Computed values

formula  space group  functional  result
FeSc3O6  Pna21  HSE06  E_form -3.20 eV per atom
Co₃ZnGa₃  Pmmm  r²SCAN  E_form -0.15 eV per atom
Ti₂GeSi₃  Pmmn  r²SCAN  theoretical density 4.77 g/cc; energy above the convex hull of competing phases 38 meV/atom; cohesion energy 5.04 eV per atom; total DOS at the Fermi energy 0.22 per eV per atom
WSi₃  P4₂/mnm  r²SCAN  E_form 0.23 eV per atom